When rhombohedral AlSn2NbO6 (space group R3, no. 146) is calculated with DFT (r2SCAN), the G-modulus is 24 GPa and the Young modulus is 57 GPa.

When tetragonal KCu3O4 (space group P4/mmm, no. 123) is calculated with r2SCAN+U, the G-modulus is 32 GPa and the Young modulus is 81 GPa.